We ran r2SCAN on Sr2UTiS6 (strontium uranium titanium sulfide) in C2/m and found that its volume is 24.0 Å³/atom.
When LuO(NO3) in Aem2 is calculated with r2SCAN+rVV10, the elastic constant (C11) is 36.0 GPa, the elastic constant (C12) is 29.0 GPa, the elastic constant (C13) is 19.2 GPa, the elastic constant (C22) is 174 GPa, the elastic constant (C23) is 36.8 GPa and the elastic constant (C33) is 183 GPa.
When BaMg2Cu in Cmcm is calculated with r2SCAN, the elastic constant (C44) is 16.5 GPa, the elastic constant (C55) is 29.5 GPa and the elastic constant (C66) is 19.0 GPa.
When CaNiP2 (calcium nickel phosphide) in I-4m2 is calculated with r2SCAN, the mean Bader basin volume (Ca) is 12.2 Å³, the mean Bader basin volume (Ni) is 13.3 Å³ and the mean Bader basin volume (P) is 21.2 Å³.
When ScZr2Co in P4mm is calculated with r2SCAN, the net magnetic moment is 0.20 μB/atom.
We ran r2SCAN on Ca2YSnO (calcium yttrium tin oxide) in P4/mmm and found that its bulk modulus is 70 GPa.
We ran r2SCAN on Mg2Ag3Zn2 intermetallic in C2/m and found that its field gradient Vzz (Mg) is 0.21 ×10²¹ V/m², its field gradient's asymmetry (Mg) is 0.66, its quadrupole coupling size (Mg) is 0.994 MHz, its highest NQR line (Mg) is 0.278 MHz, its field gradient Vzz (Zn) is 0.80 ×10²¹ V/m² and its field gradient's asymmetry (Zn) is 0.21.
We ran r2SCAN on Mg3Ni4Sn2 in P-3m1 and found that its field gradient Vzz (Sn) is 4.07 ×10²¹ V/m² and its field gradient's asymmetry (Sn) is 0.00.